The (0 0 1) surface of MgY2Te4 in C2/m, No. 12 (13.1 Å thick film) was studied in GGA-PBEsol, where its electron affinity (EA) equals 4.42 eV.